Computed values

According to PBEsol on HSE06 geometries, an O dangling bond (backed by one Si) (charge -1; 3.1 Å into the amorphous SiO2 from the interface; nearest its centre are O at 0.0 Å, Si at 1.6 Å and Si at 1.8 Å) in a stack of model structure 4 for the SiO2-on-Si(001) system (remark: atoms' shifts narrowly missed their lab check; one small model of the interface) has an initial-state O 1s binding-energy shift caused by the defect (one atom 0.0 Å from the defect's centre) of -1.75 eV, an initial-state Si 2p binding-energy shift caused by the defect (one atom 1.6 Å from the defect's centre) of -0.74 eV, an initial-state Si 2p binding-energy shift caused by the defect (one atom 1.8 Å from the defect's centre) of -0.85 eV, an initial-state O 1s binding-energy shift caused by the defect (one atom 2.4 Å from the defect's centre) of -1.56 eV, an initial-state O 1s binding-energy shift caused by the defect (one atom 2.5 Å from the defect's centre) of -1.44 eV and an initial-state O 1s binding-energy shift caused by the defect (one atom 2.6 Å from the defect's centre, the lower in value of 2 sorts there) of -1.34 eV. At the PBEsol on HSE06 geometries level, an O vacancy (charge 0; 2.9 Å into the amorphous Al2O3 from the interface at the N face (000-1) of Al0.25Ga0.75N; nearest its centre are Al at 1.5 Å, Al at 1.5 Å and Al at 2.2 Å) in a stack of Al2O3 on Al0.25Ga0.75N(0001) (remark: atoms' shifts narrowly missed their lab check; one small model of the interface; the glass has partly ordered) shows an initial-state O 1s binding-energy shift caused by the defect (one atom 3.5 Å from the defect's centre) of 0.01 eV, an initial-state Al 2p binding-energy shift caused by the defect (one atom 3.5 Å from the defect's centre) of -0.22 eV, an initial-state Al 2p binding-energy shift caused by the defect (one atom 3.6 Å from the defect's centre, the lower in value of 2 sorts there) of -0.03 eV and an initial-state Al 2p binding-energy shift caused by the defect (one atom 3.6 Å from the defect's centre, the higher in value of 2 sorts there) of 0.15 eV.